Simulation summary

r2SCAN predicts that the (102) facet of SnPt2Sb (space group Pmmn) has a γ_surf of 0.88 J/m^2.
r2SCAN predicts that the (103) facet of ordered MgTe0.5S0.5 (space group I-42d) has a γ_surf of 0.57 J/m^2.
r2SCAN+rVV10 predicts that the (102) facet of BiOS (space group I4/mmm) has a γ_surf of 0.66 J/m^2.
r2SCAN predicts that the (021) facet of Zr2YN (space group Cmmm) has a γ_surf of 1.60 J/m^2.
r2SCAN+rVV10 gives the (112) surface of Na5TaWSe8 (space group P-4) (remark: perhaps lowered by a distortion) a γ_surf of 0.32 J/m^2.
r2SCAN gives the (011) facet of Ca3V12O32B (space group P1) a γ_surf of 0.49 J/m^2.
PBEsol gives the (100) facet of Bi3Li3Te2O12 (space group Ia-3d) a γ_surf of 0.96 J/m^2.
r2SCAN gives the (0001) facet of gallium oxide (space group P63/mmc) (remark: may be polar) a γ_surf of 1.93 J/m^2.